SrIrSi in P4/nmm, (100) surface, 6.1 Å film by HSE06 → electron work function 3.1 eV
RbAcIn$_2$Br$_6$ in R3, mercury atom occupying an indium lattice site (HgIn) (site 1 of 2), substitution level 1/6 by PBEsol (remark: doubtful: the moment doesn't fit the electron count, so bands are partly filled on this k-mesh) → total spin moment per cell 0.778 Bohr magnetons, maximum spin magnetic moment on a single atom 0.254 Bohr magnetons
CV$_2$, (110) surface slab, roughly 7 angstroms thick by LDA → DOS near E$_F$ (about ±0.2 eV) 0.957 states/eV per atom
SrCuBi(11$\bar{2}$0) surface in R3m, 9.1 Å thin film by HSE06 → ionization potential 3.6 eV